Formula & Space group & System & Functional & Remark & Density of electronic states g(E) within roughly 0.4 eV on either side of the Fermi level [states/eV per atom] \\
\hline
WNbSe$_{2}$S$_{2}$ & P$\bar{6}$m2 & 2:2 superlattice & PBEsol & - & 0.471 \\
WNbSe$_{4}$ & P$\bar{6}$m2 & - & PBEsol & - & 0.418 \\
B82-Zr$_{2}$Al & - & - & WC & - & 0.975 \\
Hf2Al3 & Fdd2 & - & BEEF-vdW & - & 0.525 \\
Cr3Si-type Mo$_{3}$Si & - & - & PBEsol & doubtful: the k-mesh, or the interpolation on it, may be too coarse & 0.487 \\
PbZnSbF & P4/nmm & - & optPBE-vdW & - & 0.173 \\
Ca$_{4}$CdSn$_{2}$ & R$\bar{3}$m & - & PBEsol & - & 0.274 \\
Sc2Ru & P4/mmm & - & vdW-DF-cx & - & 0.937 \\
HfZrAl3 & Cc & 2 + 2 superlattice & vdW-DF3-opt1 & - & 0.564 \\
CuAuAgIn & Pmm2 & 1:1 superlattice & vdW-DF2 & - & 0.305 \\
AgHgAl$_{2}$O$_{4}$ & P$\bar{6}$m2 & - & rMGGAC & - & 0.289 \\
MgHf$_{2}$C & R$\bar{3}$m & - & HSE06 & - & 0.342 \\